[DFT-PBEsol] Li2PdH4 (lithium palladium hydride) [I4/mmm, No. 139], (101) surface plane, film thickness 7.4 Å (remark: doubtful: it includes the strain energy of another functional's geometry): surface energy σ = 0.28 J/m2
[rigid-ion Morse (force field)] Ge3O12SnZn4 [Cm, No. 8]: ω_max(Γ) of the simulation cell = 1038 cm-1
[PBE+rVV10L+U] MoSe3TeW [P3m1, No. 156]: theoretical maximum bandgap in the neighbourhood of the Fermi energy = 0.624 eV, theoretical gap between the highest occupied and lowest unoccupied levels = 0.624 eV
[DFT-PBE] AgBiP2Se6, neutral Bi antisite on the Se site (Bi(Se)) (3-fold site) in a sheet, 30-atom cell, μ_i = μ_i(pure element): E_f = 1.11 eV
[DFT-PBEsol] CrWMo2O12 (chromium tungsten molybdenum oxide) [P1, No. 1]: volume per atom = 13.3 Å^3/atom
[DFT-PBE] Rb4MoS4 (rubidium molybdenum sulfide) [P-43m, No. 215]: volume per atom = 34.3 Å^3/atom
[DFT-PBEsol] (110) Heusler Co2FeGe surface [Fm-3m, No. 225], film thickness 4.0 Å: avg. NN distance r_NN = 2.353 Å, film thickness measured between the outermost atomic centers = 2.256 Å, minimum nearest-neighbour distance = 2.327 Å
[DFT (LDA)] zincblende AsGa, neutral Ga monovacancy (V(Ga)), simulation box of 32 atoms (remark: doubtful: the moment doesn't fit the electron count, so bands are partly filled on this k-mesh): total spin magnetic moment of the cell = 1.244 μB, max. atomic spin moment m_s = 0.076 μB
[DFT-PBE] NaC [I41/acd], (110) surface, 9.5 Å film: electron affinity = 1.54 eV
[DFT-PBEsol] CGe2Si [Cm, No. 8]: a-axis length = 12.20 Å, lattice parameter b = 3.485 Å, cell length c = 6.107 Å, β angle of the conventional unit cell = 99.75 °
[DFT-PBEsol] InGaS3 (indium gallium sulfide) [R3c, No. 161], (11-20) surface plane, film thickness 12.7 Å: electron affinity = 5.20 eV
[DFT-PBEsol] intermetallic Zn2Al3, (010)-cut slab, ~14 Å slab cut parallel to {110} of the cubic parent structure, with Ga occupying the outermost Al sites (remark: doubtful): electronic DOS in a window of about ±0.2 eV centered on the Fermi energy = 0.391 states/eV per atom
[DFT-PBE] intermetallic IrCuAl2 [Pmmm, No. 47], -3% biaxial strain in the (100) plane: a-axis length = 2.907 Å, lattice parameter b = 3.158 Å, cell length c = 5.851 Å
[DFT-r2SCAN] L10 CuNi: G_Hill = 70.52 GPa, VRH Young's modulus = 188.9 GPa, mixing enthalpy (reference states: Ni and Cu, both in space group Fm-3m) = 83.18 meV per atom, ν (Hill average) = 0.339, polycrystalline longitudinal sound velocity = 5.569 km s⁻¹, speed of sound (shear waves, polycrystal) = 2.748 km s⁻¹ [experimental value: Cu0.5Ni0.5 (alloy, Fm-3m): Young's modulus 200 GPa (film, homogeneous annealed foil, (111) texture, in-plane, microtensile test)]
[DFT-r2SCAN] intermetallic NiIn2 [I4/mcm, No. 140] (remark: doubtful): electronic DOS in a window of about ±0.2 eV centered on the Fermi energy = 0.413 states/eV per atom
[DFT-r2SCAN] Ge3Si [P3m1, No. 156]: mixing enthalpy (reference states: Si and Ge, both in space group P63/mmc) = 9.247 meV per atom
[MACE-MPA-0 (machine-learned potential)] La2AlGaO6 (lanthanum aluminum gallium oxide) [R-3, No. 148]: K_0 = 180 GPa
[DFT (LDA)] CuAu-ordered GaInP2 [P-4m2, No. 115]: G_Hill = 42.70 GPa, VRH Young's modulus = 108.6 GPa, enthalpy of mixing ΔH_mix from the F-43m end members InP and GaP = 25.29 meV per atom, ν (Hill average) = 0.272, polycrystalline longitudinal sound velocity = 5.438 km s⁻¹, speed of sound (shear waves, polycrystal) = 3.044 km s⁻¹
[SevenNet-0 (machine-learned potential)] Sc3Ga2N5 [C2/m]: G_Hill = 115.8 GPa, VRH Young's modulus = 293.1 GPa
[DFT-PBEsol] AuCuSb2 (gold copper antimonide) [P-3m1, No. 164], Pt at the Cu position (Pt(Cu)), sublattice concentration 1/9: energy of substitution = -0.90 eV
[DFT-r2SCAN] MgO (magnesium oxide) [Fm-3m, No. 225], (110) surface plane, film thickness 8.9 Å (remark: doubtful: it includes the strain energy of another functional's geometry): surface energy σ = 2.49 J/m2 [experimental value: MgO (Fm-3m): mean surface energy 1.04 J/m² (total surface energy, extrapolated to 0 K, heat of solution)]
[LAK] (11-20) Al2AsSb surface [R3m, No. 160], film thickness 12.7 Å: electron affinity = 3.99 eV
[DFT-PBE] Ge2SSe, neutral S antisite on the Se site (S(Se)) in a sheet, simulation box of 32 atoms: ionisation energy = 4.73 eV
[DFT-PBEsol] (100) CGeSi2 surface [Pmn21, No. 31], film thickness 5.1 Å: theoretical VBM–CBM gap = 0.00 eV
[DFT (LDA)] Sc2InAlO6 (scandium indium aluminum oxide) [R3, No. 146], neutral Sc monovacancy (V(Sc)) (site 1 of 2), simulation box of 40 atoms: total spin magnetic moment of the cell = 3 μB, max. atomic spin moment m_s = 0.532 μB
[DFT-r2SCAN] MoWO6 (molybdenum tungsten oxide) [P4mm, No. 99], P at the O position (P(O)) (next to 1 W), 8.33% P doping, +1.5% biaxial strain in the (001) plane (remark: doubtful: the moment doesn't fit the electron count, so bands are partly filled on this k-mesh): total spin magnetic moment of the cell = 1.72 μB, max. atomic spin moment m_s = 0.729 μB
[DFT (LDA)] GeSb2Se2Te2 [R3m], sheet, 1 layer (remark: doubtful): electron affinity = 5.35 eV
[r²SCAN+rVV10] GaAl3O6 (gallium aluminum oxide) [R3, No. 146], neutral Ga monovacancy (V(Ga)), simulation box of 40 atoms: total spin magnetic moment of the cell = 3 μB, max. atomic spin moment m_s = 0.478 μB
[PBE+D3(BJ)] S2Se2TaW [P-6m2, No. 187], neutral Se monovacancy (V(Se)), 24-atom cell, μ_i = μ_i(pure element): E_f = 3.28 eV
[DFT-PBE] AuGaTe2 (gold gallium telluride) [R3m, No. 160], (11-20) surface plane, film thickness 8.9 Å: electron affinity = 4.29 eV
[DFT-PBEsol] (11-20) intermetallic FeCo2 surface [P-6m2, No. 187], film thickness 3.7 Å: surface energy σ = 2.73 J/m2
[SevenNet-0 (machine-learned potential)] (100) marcasite-type OsSb2 surface, film thickness 14.9 Å: surface energy σ = 1.60 J/m2